Computed values

Within Boltzmann equation in PBEsol, YCuSe2 in R3m is found to have an average lattice thermal conductivity at room temperature from the Boltzmann transport equation (PBEsol) of 2.04 W m-1 K-1.
Within r2SCAN+rVV10, CdK4P2 in R-3m is found to have a magnetic moment of 0.00 μ_B/atom.